Formula  Space group  Method  Electronic permittivity in HSE06
Ag3Mg8Al3S14  P21  HSE06, on the structure from HSEsol  4.20
InS  Pnnm  HSE06, on the structure from r2SCAN  7.48